Crystal, Theory, Remark, Computed Tauc-plot optical bandgap [eV], Refractive index n at λ = 633 nm
non-crystalline Si0.89Y0.11O0.176N1.179, r2SCAN with HSE06's shift, a learned potential made the glass, 4.31, 2.020
non-crystalline 37.9Ta2O5·62.1TeO2, r2SCAN with HSE06's shift, a learned potential made the glass, 4.07, 2.099